Simulation summary

Compound, Symmetry, Case, Functional, Result
SrAgSF, Cmme, -, r2SCAN, volume per atom 19.7 A^3/atom
SrNiSi3, I4mm, -, r2SCAN, volume per atom 17.0 A^3/atom
Ba paired with O in Al9Ga27N36, -, -, VASP (HSE06 on PBE+U geometries), trap level above the valence band edge 1.041 eV; hole capture barrier height 0.193 eV; log10 hole capture coefficient -8.94 cm³/s; PL energy 2.26 eV
CaSeO3 (calcium selenite), R-3, -, r²SCAN+rVV10, volume per atom 15.3 A^3/atom
Ba2PtAu, Fm-3m, -, r2SCAN, volume per atom 29.6 A^3/atom
BiAuW2O8, C2/c, Nb_W, r2SCAN, acceptor-related photoluminescence bandwidth (room temperature) 0.58 eV
+1.5% strained surface of H3CO–Si–O–Si(NH)–CN dimers, -, -, PBE, destabilisation due to strain and steric congestion 0.70 eV per dimer; ionization energy 5.75 eV
Ta5Si2Sb, I4/mcm, -, r²SCAN+rVV10, E_f -0.46 eV per atom
CaY2CF4, R-3m, -, HSE06, E_f -3.13 eV per atom
Mg5Cu3Sb5, Imm2, -, r2SCAN, volume per atom 21.7 A^3/atom
TlY2F7, Cmmm, -, r2SCAN, mass density 4.97 g cm⁻³; formation energy with respect to competing phases 37 meV atom⁻¹; cohesive energy 5.59 eV per atom
RaBaO2, P-3m1, -, LDA, calculated min. direct gap 1.53 eV